We ran PBEsol on As₄Bi₃Pt₄Sb (R3) and found that its density of states within about 0.4 eV of the Fermi level is 0.227 states/eV per atom and its energy of mixing from PtSbAs and PtBiAs in the P213 structure is 5.221 meV/atom.